Computed values

Task: estimate the HISS result for the (110) surface of Mg2La3In in P4/mmm, tetragonal (thickness t = 5.5 Å) (remark: doubtful: it includes the strain energy of another functional's geometry).
Answer: E_surf 0.9 J/m^2

Q: What does DFT-r2SCAN give for the (010) surface of Cu2ZnSiSSe3 in Cm, monoclinic (thickness t = 15.4 Å)?
A: The E_surf is 0.6 J/m^2.

Q: What does DFT-PBEsol give for the (11-20) surface of SrMg2As2 in P-3m1, trigonal (thickness t = 8.8 Å)?
A: The E_surf is 0.8 J/m^2.

Q: What does DFT-PBEsol give for the (11-20) surface of Pt2AgB in R3m, rhombohedral (thickness t = 9.1 Å)?
A: The E_surf is 1.5 J/m^2.

Q: What does PET-OMat-S (machine-learned potential) give for the (10-10) surface of TiZn2 Laves phase (thickness t = 8.6 Å)?
A: The E_surf is 1.4 J/m^2.

Q: What does DFT-r2SCAN give for the (110) surface of B2 PtAl in Pm-3m, cubic (thickness t = 8.6 Å)?
A: The E_surf is 1.1 J/m^2.

Q: What does optPBE-vdW give for the (11-20) surface of Pd2Ni2AgIn5 in P3m1, trigonal (thickness t = 8.8 Å) (remark: doubtful: it includes the strain energy of another functional's geometry)?
A: The E_surf is 0.9 J/m^2.

Q: What does DFT (LDA) give for the (101) surface of tetragonal NaAlH4 (thickness t = 9.0 Å) (remark: doubtful: it includes the strain energy of another functional's geometry)?
A: The E_surf is 0.3 J/m^2.

Task: estimate the Buckingham (force field) result for the (110) surface of anatase (TiO2) (thickness t = 5.3 Å).
Answer: E_surf 2.2 J/m^2
Experiment gives TiO2 (anatase, I41/amd) a mean surface energy of 0.74 J/m² (anhydrous surface).

Q: What does DFT-PBEsol give for the (010) surface of Sn2BiSbSe5 in Cm, monoclinic (thickness t = 8.8 Å)?
A: The E_surf is 0.3 J/m^2.

Q: What does DFT-r2SCAN give for the (10-11) surface of Au4Zn in R-3m, rhombohedral (thickness t = 5.0 Å)?
A: The E_surf is 0.8 J/m^2.

Task: estimate the DFT-PBEsol result for the (010) surface of CaLa2ZrO6 in P21/c, monoclinic (thickness t = 6.0 Å).
Answer: E_surf 1.0 J/m^2